{"compound": "La₄Mg₃Rh₂", "space_group": "P2/m, no. 10", "method": "r²SCAN", "unscreened Drude plasma energy [eV]": 2.64, "lowest bare plasma energy over all polarisations [eV]": 1.92, "lowest volume plasmon energy Ep [eV]": 11.30, "−Re(ε)/Im(ε) at a wavelength of 633 nm": 0.26, "solar absorptance of an opaque sample [%]": 41, "visible transmittance T_vis at a film thickness of 10 nm [%]": 30}
{"compound": "Nb₄GaSiC₂", "space_group": "P6̄m2, no. 187", "method": "r²SCAN", "unscreened Drude plasma energy [eV]": 3.73, "lowest bare plasma energy over all polarisations [eV]": 2.45, "lowest volume plasmon energy Ep [eV]": 21.07, "solar absorptance of an opaque sample [%]": 45, "visible transmittance T_vis at a film thickness of 10 nm [%]": 23, "hyperbolic window width [eV]": 0.00}
{"compound": "Ti₂NiPdCu₂Al₂", "space_group": "P4̄m2, no. 115", "method": "r²SCAN", "unscreened Drude plasma energy [eV]": 3.17, "lowest volume plasmon energy Ep [eV]": 15.61, "solar absorptance of an opaque sample [%]": 48, "visible transmittance T_vis at a film thickness of 10 nm [%]": 31, "hyperbolic window width [eV]": 0.00, "average interband ε₂ between 800 and 2500 nm": 34}
{"compound": "VWFe₂", "space_group": "P4/mmm, no. 123", "method": "r²SCAN", "unscreened Drude plasma energy [eV]": 4.41, "lowest bare plasma energy over all polarisations [eV]": 3.88, "lowest volume plasmon energy Ep [eV]": 17.32, "−Re(ε)/Im(ε) at a wavelength of 633 nm": 0.19, "solar absorptance of an opaque sample [%]": 40, "visible transmittance T_vis at a film thickness of 10 nm [%]": 24}
{"compound": "La₄Ni₃Ir", "space_group": "Pmm2, no. 25", "method": "r²SCAN", "unscreened Drude plasma energy [eV]": 4.20, "lowest bare plasma energy over all polarisations [eV]": 3.12, "lowest volume plasmon energy Ep [eV]": 10.78, "−Re(ε)/Im(ε) at a wavelength of 633 nm": 0.02, "solar absorptance of an opaque sample [%]": 41, "visible transmittance T_vis at a film thickness of 10 nm [%]": 20}
{"compound": "Ni2Cu", "space_group": "Immm", "method": "r²SCAN", "unscreened Drude plasma energy [eV]": 6.40, "lowest bare plasma energy over all polarisations [eV]": 6.23, "lowest volume plasmon energy Ep [eV]": 4.92, "optical transparency window width ΔE above the plasmon [eV]": 0.00, "−Re(ε)/Im(ε) at a wavelength of 633 nm": 0.71, "solar absorptance of an opaque sample [%]": 29}
{"compound": "WRuB", "space_group": "C2/m, no. 12", "method": "r²SCAN", "unscreened Drude plasma energy [eV]": 4.92, "lowest bare plasma energy over all polarisations [eV]": 4.44, "solar absorptance of an opaque sample [%]": 42, "visible transmittance T_vis at a film thickness of 10 nm [%]": 14, "hyperbolic window width [eV]": 0.00, "average interband ε₂ between 800 and 2500 nm": 34}
{"compound": "CaMgPd₄Sn₂", "space_group": "R3̄m, no. 166", "method": "r²SCAN", "unscreened Drude plasma energy [eV]": 6.27, "lowest bare plasma energy over all polarisations [eV]": 5.45, "lowest volume plasmon energy Ep [eV]": 12.26, "−Re(ε)/Im(ε) at a wavelength of 633 nm": 0.65, "solar absorptance of an opaque sample [%]": 35, "visible transmittance T_vis at a film thickness of 10 nm [%]": 46}